DFT results

| Crystal | Space group | System | Method | Remark | Result |
|---|---|---|---|---|---|
| BeSe | F-43m | cleavage on the (111) plane, cut between atomic planes 2.24 Å apart, with Be outermost on one side and Se on the other | r2SCAN meta-GGA | - | rigid separation energy (at a rigid opening of 0.15 Å) 0.084 J/m²; rigid separation energy (at a rigid opening of 0.3 Å) 0.280 J/m²; rigid separation energy (at a rigid opening of 0.45 Å) 0.532 J/m²; rigid separation energy (at a rigid opening of 0.6 Å) 0.808 J/m²; rigid separation energy (at a rigid opening of 0.65 Å) 0.902 J/m²; rigid separation energy (at a rigid opening of 0.8 Å) 1.183 J/m² |
| amorphous phase of In-Ga-Zn-O with 2:1:2 cation stoichiometry | - | In atom (bonded to 4 O and 1 H; to 5 O without the defect; 2.13 Å from the defect) at an O vacancy holding one H (charge +1; as H on metal; the missing O was bonded to 2 In and 1 Zn; nearest metals In at 2.0 Å, Zn at 2.1 Å, In at 2.1 Å, Zn at 2.9 Å and Ga at 3.6 Å) | r2SCAN meta-GGA | not checked against measurements; a learned potential made the glass; without the cell's charged background, about 0.2 eV higher per unit of positive charge; with the core hole its sign may differ | initial-state In 1s binding-energy shift (relative to its element's mean in the defect-free film) 0.05 eV; initial-state In 1s binding-energy shift (relative to the same atom without the defect) 0.77 eV |
| otherwise H-covered Si(001)-2×1 | - | reaction SiH3* → SiH* + H2(g) (elimination from an adsorbed fragment; the group's H leaves with one of its own H atoms) at the two atoms of one dimer (Si-SiH3 and Si-H), 2.36 nm² cell | ωB97M-V//r2SCAN+rVV10 | not checked against measurements | activation barrier (largest rise from a minimum to a saddle) 2.22 eV; reverse barrier (largest rise from a minimum to a saddle) 0.17 eV |
| dimerized Ge(100) slab (2×1 reconstruction, one terminal H per dimer atom) | - | band of the skeletal bend at N bonded to two C and Ge (mixed with the Ge-N stretch of N bonded to two C and Ge; skeletal bend at Ge bonded to three Ge and N; one mode per cell) at the reacting site after the step Ge-H* + SiMe3(NMe2) → Ge-NMe2* + SiHMe3, 1.3 nm² cell | r2SCAN+rVV10 | not checked against measurements; the product may have lower forms | infrared intensity (per cell, field normal to the surface) 2.2 km/mol |